| Compound | Symmetry | System | Method | Median phonon mean free path for heat conduction [nm] | Median phonon group velocity (heat-carrying modes) [km/s] | Median lifetime of heat-carrying phonons [ps] |
|---|---|---|---|---|---|---|
| EuZnAsF | P4/nmm | for T = 300 K | r²SCAN | 23 | 2.0 | 12 |
| Ga4CO4 | Cmc21 | for T = 600 K | r²SCAN | 81 | 3.1 | 20 |
| chromium disilicide | Fddd | for T = 600 K | r²SCAN | 10 | 4.3 | 2.9 |
| Sr3AlN3 | P63/m | at 300 K | r²SCAN | 47 | 2.9 | 15 |
| Sr2YCu2AlO7 | Ima2 | at 600 K | r²SCAN | 2.5 | 2.8 | 1.2 |
| pyrochlore Tm2Ru2O7 | - | for T = 300 K | r²SCAN | 72 | 3.1 | 23 |
| K2ZrGe2O7 | C2/c | for T = 300 K | r²SCAN | 7.9 | 2.6 | 3.4 |
| CoPdTeO6 | P-31c | for T = 600 K | r2SCAN+U | 21 | 3.2 | 6.1 |